La4NiPd3 (space group Pmm2) was studied in r2SCAN, where its spectral width of the hyperbolic regime equals 0.00 eV and its absorptive part ε2 of the interband dielectric function averaged from 800 to 2500 nm equals 21.
La2Rh3GeSi4 (space group P-4m2) was studied in r2SCAN, where its interband ε2 at 0.5 eV equals 74, its interband ε2 at 0.75 eV equals 40, its interband ε2 at 1 eV equals 27, its interband ε2 at 1.25 eV equals 28, its interband ε2 at 1.5 eV equals 22 and its interband ε2 at 2 eV equals 13.
Sc3MoN4 (space group P2/c) was studied in r2SCAN, where its conduction-band effective mass equals 0.57 m_0.
TlCeMgS3 (space group Pnma) was studied in r2SCAN+rVV10, where its average QTAIM atomic volume of Tl equals 29.7 Å3, its average QTAIM atomic volume of Ce equals 20.6 Å3, its average QTAIM atomic volume of Mg equals 5.9 Å3 and its average QTAIM atomic volume of S equals 30.6 Å3.
TlNbOBr4 (space group C2) was studied in r2SCAN+rVV10, where its n(O 2p) per atom summed over filled states equals 4.7, its mean energy of the filled oxygen 2p states measured from the valence band edge equals -3.93 eV, its n(Br 4p) per atom summed over filled states equals 5.3 and its mean energy of the filled bromine 4p states measured from the valence band edge equals -1.99 eV.
Within r2SCAN + spin-orbit coupling, Ti5VMn6 (space group Immm) is found to have an orbital magnetic moment of vanadium with spins along c of -0.022 Bohr magnetons and a m_orb(V) for M ∥ b of -0.022 Bohr magnetons.
inverse Heusler Fe2RuSi was studied in r2SCAN, where its interband ε2 at 0.5 eV equals 22, its interband ε2 at 0.75 eV equals 19, its interband ε2 at 1 eV equals 18, its interband ε2 at 1.25 eV equals 28, its interband ε2 at 1.5 eV equals 20 and its interband ε2 at 2 eV equals 44.
Measurements on AuInTe2 (amorphous) find a refractive index of 3.8 (film, at 650 nm). AuInTe2 (space group I-42m) was studied in r2SCAN+rVV10 shifted to the HSE06 gap, where its ordinary-ray index of refraction at a wavelength of 589 nm equals 3.50 and its refractive index along the c axis at 589 nm equals 3.54.
Within r2SCAN+rVV10, BaInGe2Se6 (space group C2/c) is found to have a mean atomic volume of 28.1 A^3/atom.
Within r2SCAN, SrO2 (space group C2/c) is found to have a Pugh ratio (K/G) of 2.31, a longitudinal wave speed cL of 5.16 km s⁻¹, a transverse sound velocity of 2.70 km s⁻¹, a mean sound velocity vm of 3.03 km s⁻¹, a θ_Debye of 368 K and a minimum lattice thermal conductivity κ_min of 0.98 W/(m·K).
Rb3YPu2Se6 (space group C2/m) was studied in r2SCAN+rVV10, where its calculated lowest direct bandgap equals 0.89 eV.
Within r2SCAN, Rh2AgSn (space group Fm-3m) is found to have a stiffness coefficient c11 of 227 GPa, a stiffness coefficient c12 of 160 GPa and a stiffness coefficient c44 of 90.8 GPa.